r²SCAN gives tetragonal Zn4BeS5 (space group No. 119) a linear thermal expansion coefficient αa at room temperature of 7.1 ×10⁻⁶ K⁻¹, a thermal expansion coefficient along the b axis at room temperature of 7.1 ×10⁻⁶ K⁻¹ and a lattice thermal expansion coefficient (1/c)(dc/dT) at room temperature of 7.3 ×10⁻⁶ K⁻¹. r2SCAN+rVV10 gives trigonal MgZrCl6 (space group No. 163) a Mg RMS displacement per axis at 298 K of 0.149 angstrom, a Zr RMS displacement per axis at 298 K of 0.136 angstrom and a Cl RMS displacement per axis at 298 K of 0.156 angstrom. r2SCAN+rVV10 predicts that orthorhombic ordered Rb0.5Li0.5Br (space group No. 63) has a theoretical smallest valence-to-conduction band separation at the same k-point of 4.97 eV. r2SCAN + spin-orbit coupling gives hole carriers in orthorhombic CuVO4 (space group No. 74) (remark: The undoped crystal's own electrons and holes change the coefficient by 10 μV/K or more up to 10¹⁹ per cm³ at 600 K and up to 10²⁰ at 900 K, and the second set's often at heavier doping and lower temperature too. Those values hang on the gap, and on giving electrons and holes the same relaxation time. r2SCAN usually makes a gap too narrow. HSE06 gives these bands a gap of 1.88 eV) a Seebeck coefficient at 600 K and a carrier concentration of 1e+18 cm⁻³ of 119 μV/K, a Seebeck coefficient at 600 K and a carrier concentration of 1e+19 cm⁻³ of 279 μV/K, a Seebeck coefficient at 600 K and a carrier concentration of 1e+20 cm⁻³ of 334 μV/K and a Seebeck coefficient at 600 K and a carrier concentration of 1e+21 cm⁻³ of 154 μV/K.